According to PBEsol, a neutral H interstitial defect in L12 CrPd3 (32-atom cell) has a D(E) averaged from about 0.4 eV below to about 0.4 eV above EF of 1.095 states/eV per atom, a net spin magnetisation per cell of 0.000 μ_B and a highest spin magnetic moment among all atomic sites of 3.011 μ_B.

According to r2SCAN, a P dopant on an O site (next to 4 La) in rhombohedral La6MoO12 [R-3] (1 in 24) has a computed maximum bandgap in the neighbourhood of the Fermi energy of 0.985 eV and a computed energy of the lowest unoccupied state relative to the highest occupied state of 0.985 eV.